Computed values

Within transition-state theory on r2SCAN+rVV10, the etch step (*Si)GeF3 + HF(g) → *SiH + GeF4(g) (HF breaking the last Ge-Si back bond) on hydrogen-terminated silicon (111) with one Si-H bond per top-layer atom (1.15 nm² cell) (remark: this method missed its lab check on barriers; a lower path may exist) is found to have a log10 of the reaction rate per free site in s⁻¹ from the gas phase at 1 Torr and 25 °C of -23.4, a log10 of the reaction rate per free site in s⁻¹ from the gas phase at 1 Torr and 250 °C of -12.2, a log10 of the reaction rate per free site in s⁻¹ from the gas phase at 1 Torr and 600 °C of -6.1, a log₁₀ of the surface reaction rate constant k (s⁻¹) from the adsorbed state at 25 °C of -19.5, a log₁₀ of the surface reaction rate constant k (s⁻¹) from the adsorbed state at 250 °C of -6.2 and a log₁₀ of the surface reaction rate constant k (s⁻¹) from the adsorbed state at 600 °C of 1.0.
The reaction O-WF5* + H2O → O-WF4(OH)* + HF (co-reactant's ligand exchange; following O-H* + WF6 → O-WF5* + HF; the grafted W is bonded to one O of the surface) on α-cristobalite SiO₂(101) surface with a single-silanol density of 4.9 nm⁻² (1.63 nm² cell) was studied in transition-state theory on HSE06-D3(BJ)//r2SCAN+rVV10 (remark: r2SCAN+rVV10 missed its lab check on barriers), where its log10 of the reaction rate per free site in s⁻¹ from the gas at 1 Torr and 100 °C equals -2.5, its log10 of the reaction rate per free site in s⁻¹ from the gas at 1 Torr and 200 °C equals -2.0, its log10 of the reaction rate per free site in s⁻¹ from the gas at 1 Torr and 300 °C equals -1.6, its log10 of the reaction rate per free site in s⁻¹ from the gas at 1 Torr and 400 °C equals -1.4, its log10 k (s⁻¹) for barrier crossing from the adsorbed state, 100 °C equals -0.5 and its log10 k (s⁻¹) for barrier crossing from the adsorbed state, 200 °C equals 1.8.